Simulation summary

trigonal Ga₃AgSc₂ [No. 156] by DFT (r2SCAN) → heat of formation -0.6 eV/atom
monoclinic USc₂Cs₃S₆ [No. 12] by r2SCAN+rVV10 → Sc local moment 0.07 μB, U local moment 2.45 μB